DFT results

When monoclinic Ni<sub>7</sub>PdGeSi<sub>7</sub> (Pm) is calculated with GGA-PBEsol, the density of electronic states g(E) within roughly 0.4 eV on either side of the Fermi level is 0.287 states/eV per atom.